reaction Rh(EtCp)(CO)2(g) → Rh(s) + cyclo[C(CHCH3)CHCHCHCH](g) + 2 CO(g) + 1/2 H2(g)
functional: ωB97M(2) with measured sublimation enthalpies
remark: the same calculation in ωB97M-V missed its lab check
Δ_rH(298 K): 2.21 eV